First-principles data

Formula & System & Method & Remark & Initial-state O 1s core-level binding energy shift relative to the O average in the defect-free film [eV] & Initial-state O 1s core-level binding energy shift relative to the same atom in the defect-free structure [eV] \\
\hline
amorphous InGaZnO4 of low density (5.53 g/cm³) & O atom (bonded to 2 In and 1 Ga; to 2 In and 2 Ga without the defect; 3.04 Å from the defect) at interstitial H (charge -1; as H on metal; nearest metals In at 1.9 Å, In at 2.3 Å, Ga at 3.2 Å, In at 3.2 Å and In at 3.3 Å) & r2SCAN & not checked against measurements; a learned potential made the glass; usually not the lowest form at this charge; without the cell's charged background, about 0.2 eV higher per unit of positive charge; with the core hole its sign may differ & 0.19 & -0.30 \\
amorphous In-Ga-Zn oxide (In:Ga:Zn = 2:3:1) & O atom (neighbours Ga at 1.83 Å (which has 4 O), Ga at 1.94 Å (5 O), Zn at 2.25 Å (5 O), In at 2.38 Å (6 O); 2.39 Å from the defect) at an O vacancy (charge +2; the missing O was bonded to 2 Ga and 1 Zn; nearest metals Zn at 1.6 Å, Ga at 2.4 Å, Ga at 2.7 Å, Zn at 3.5 Å and Ga at 3.5 Å) & r2SCAN & not checked against measurements; a learned potential made the glass; without the cell's charged background, about 0.2 eV higher per unit of positive charge; with the core hole its sign may differ & 0.10 & 0.69 \\